DFT results

formula & symmetry & method & electron effective mass m* [m₀] \\
\hline
In3P2As & P3m1 & rSCAN & 0.05 \\